Simulation summary

compound  symmetry  system  functional  result
Zr2N  P42/mnm  -  HSE06 hybrid DFT  lowest zone-centre optic mode frequency (negative when imaginary) 54.57 1/cm
Sc3GaAlN5  R3m  -1.5% uniaxial strain along [0001]  r2SCAN meta-GGA  lowest zone-centre optic mode frequency (negative when imaginary) 66.53 1/cm; average high-frequency dielectric constant 5.832; directionally averaged long-wavelength refractive index 2.415; signed birefringence (nε − nω) -0.057
Co6MoTa  P4/mmm  -  EAM (force field)  lowest zone-centre optic mode frequency (negative when imaginary) 120.9 1/cm
Cu3K3P2  R-3m  at a pressure of 2 GPa  HSE06 hybrid DFT  lowest zone-centre optic mode frequency (negative when imaginary) 90.56 1/cm